First-principles data

At the r²SCAN+U shifted to the HSE06 gap level, TlNiInF6 (thallium nickel indium fluoride) in P312 shows a n_o(589 nm) of 1.59 and a refractive index at 589 nm for light polarized along c of 1.58.
According to r²SCAN, LaCu5Au7 intermetallic in Imm2 has an E_f of -0.28 eV/atom.
At the r²SCAN level, Y4Rh9Ge5 (yttrium rhodium germanide) in R-3m shows a n(Y 4d) per atom summed over filled states of 1.9, a centre of gravity of the occupied Y 4d states with respect to the Fermi energy of -2.60 eV, a n(Rh 4d) per atom summed over filled states of 8.4, a centre of gravity of the occupied Rh 4d states with respect to the Fermi energy of -2.79 eV, a n(Ge 4s) per atom summed over filled states of 1.3 and a centre of gravity of the occupied Ge 4s states with respect to the Fermi energy of -9.71 eV.
At the GW (G₀W₀@r²SCAN) level, BaMg2Sb2 (barium magnesium antimonide) in P-3m1 shows a theoretical band gap E_g of 1.72 eV.
At the r²SCAN+rVV10 level, AgZnBr3 (silver zinc bromide) in C2/m shows a n(Ag 4d) per atom summed over filled states of 9.9, a DOS-weighted average of E − E_VBM over occupied Ag 4d states of -2.33 eV, a n(Zn 3d) per atom summed over filled states of 10, a DOS-weighted average of E − E_VBM over occupied Zn 3d states of -6.46 eV, a n(Br 4p) per atom summed over filled states of 5.6 and a DOS-weighted average of E − E_VBM over occupied Br 4p states of -2.62 eV.
According to r²SCAN, Y2MnCoSi2 (yttrium manganese cobalt silicide) in P-4m2 (remark: metallic, and in good metals electrons carry most of the heat) has a B/G of 1.37, a speed of sound (longitudinal) of 5.79 km/s, a shear wave velocity of 3.52 km/s, a Debye sound velocity v_D of 3.89 km/s, a Debye temp. of 439 K and a κ_min of 1.0 W m⁻¹ K⁻¹.
According to r²SCAN, IrCuGaAl intermetallic in Cmme has an interband ε_2 at 0.5 eV of 0.12, an interband ε_2 at 0.75 eV of 2.0, an interband ε_2 at 1 eV of 4.7, an interband ε_2 at 1.25 eV of 11, an interband ε_2 at 1.5 eV of 16 and an interband ε_2 at 2 eV of 26.
According to r²SCAN, PdAg2Au8 in C2/m has an average Bader volume per Pd atom of 15.4 Å³, an average Bader volume per Ag atom of 15.3 Å³ and an average Bader volume per Au atom of 17.9 Å³.
At the r²SCAN level, FePdGa2 intermetallic in P4/mmm shows an average Fe Bader charge of -0.07 e, an average Pd Bader charge of -0.54 e and an average Ga Bader charge of 0.31 e.
According to r²SCAN, Ba2PmBiO6 (barium promethium bismuth oxide) in C2/m has an average Bader volume per Ba atom of 24.0 Å³, an average Bader volume per Pm atom of 15.4 Å³, an average Bader volume per Bi atom of 12.2 Å³ and an average Bader volume per O atom of 15.0 Å³.
According to r²SCAN, Sr2PdAu in P21/m has a V/N of 28.4 Å^3/atom.
At the r²SCAN level, Ca3Pt3Al8 in C2/m shows an average Bader volume per Ca atom of 13.2 Å³, an average Bader volume per Pt atom of 36.7 Å³ and an average Bader volume per Al atom of 13.8 Å³.
At the r²SCAN level, Sr2CaRh3O8 (strontium calcium rhodium oxide) in R3m shows a distance between the nearest rhodium and oxygen atoms of 2.01 angstrom, a distance between the nearest calcium and oxygen atoms of 2.19 angstrom and a distance between the nearest strontium and oxygen atoms of 2.29 angstrom.
According to r²SCAN, RbNiPu2S4 (rubidium nickel plutonium sulfide) in Cmcm has an unsigned quadrupole coupling constant (QCC) of Ni of 23.0 MHz and a highest zero-field quadrupole resonance frequency of the Ni nuclei of 12.8 MHz.
According to r²SCAN, Mg3Pt4Al7 intermetallic in C2/m has a V/N of 16.9 Å^3/atom.
At the r²SCAN+rVV10 level, BaZr4S8 (barium zirconium sulfide) in R-3m shows a product of resistivity and electron mean free path along the least favourable axis of 366 ×10⁻¹⁶ Ω m².
According to r²SCAN+rVV10, Ba2SnBi4 in I4/mmm has a V/N of 36.3 Å^3/atom.
At the r²SCAN level, NbCo8 intermetallic in I4/mmm shows a closest Co–Co contact distance of 2.40 angstrom and a distance between the nearest niobium and cobalt atoms of 2.59 angstrom.
According to r²SCAN, Ta6Mo2Rh intermetallic in C2/m has a bulk elastic modulus of 235 GPa.
At the r²SCAN level, Hf4PdGa intermetallic in I422 shows a distance between the nearest palladium and gallium atoms of 2.64 angstrom and a distance between the nearest hafnium and palladium atoms of 2.84 angstrom.
According to r²SCAN+rVV10, Hf2AsSe2 in R-3m has an unsigned quadrupole coupling constant (QCC) of As of 17.0 MHz, a highest zero-field quadrupole resonance frequency of the As nuclei of 8.52 MHz, an electric field gradient (EFG) V_zz at selenium nuclei of 0.38 ×10²¹ V/m² and an asymmetry parameter η of the Se EFG tensor of 0.00.
According to r²SCAN, Fe5Ir intermetallic in Cmmm has a total magnetic moment per atom of 2.44 Bohr magnetons per atom.
At the r²SCAN+U+rVV10 level, CrBr2F2 in Cmmm shows a hole effective mass along c of 0.037 mₑ, a hole mass along the a-axis of 12 mₑ and an effective mass of holes in the b direction of 14 mₑ.
At the r²SCAN+rVV10 level, CsSrDyBr6 (cesium strontium dysprosium bromide) in P-31c (remark: 4f levels left out) shows an energy above the hull (EAH) of 53 meV/atom and a calculated density of 3.84 g/cm³.